Computed values

With RPBE on rescaled rev-vdW-DF2 geometries, we obtain for atomic H adsorbed as a layer on the Si-terminated (10-12) face of TaSi2 (9.8 H atoms/nm²) (remark: the same calculation in rev-vdW-DF2 missed its lab check on pure metals; metastable, as a structure with another adatom moved lies lower) a mean adsorption energy per H atom relative to gaseous ½ H2, negative if exothermic of -0.09 eV.

Calculations on the H/W(110) adlayer (10.5 H atoms/nm²) with r²SCAN+rVV10 on rescaled rev-vdW-DF2 geometries (remark: the same calculation in rev-vdW-DF2 missed its lab check on pure metals) yield a mean adsorption energy per H atom relative to gaseous ½ H2, negative if exothermic of -0.82 eV.

With rev-vdW-DF2, we obtain for stepped Ru(10-15) carrying a layer of H atoms (9.9 H atoms/nm²) (remark: this method missed its lab check on pure metals) a mean adsorption energy per H atom relative to gaseous ½ H2, negative if exothermic of -0.59 eV.

With RPBE on rescaled rev-vdW-DF2 geometries, we obtain for a layer of atomic H on the Al-terminated γ-TiAl(110) surface (indices of the four-atom cell, 10.2 H atoms/nm²) (remark: the same calculation in rev-vdW-DF2 missed its lab check on pure metals) a mean adsorption energy per H atom relative to gaseous ½ H2, negative if exothermic of -0.25 eV.